Simulation summary

At the hybrid DFT (HSE06) level, interstitial copper in zinc-blende InAs (charge +1) shows a distance from Cu to As (the 3 nearest As) of 2.51 Å, a distance from Cu to In (the 3 nearest In) of 2.83 Å and a distance from Cu to As (the 4th nearest As) of 3.30 Å.
According to DFT (r2SCAN), interstitial Cu in zinc-blende AlAs (F-43m) (charge +1) has a distance from Cu to As (the 4 nearest As) of 2.49 Å, a stretching force constant between Cu and As (the 4 nearest As) of 2.4 eV/Å², a distance from Cu to Al (the 6 nearest Al) of 2.89 Å and a stretching force constant between Cu and Al (the 6 nearest Al) of 0.6 eV/Å².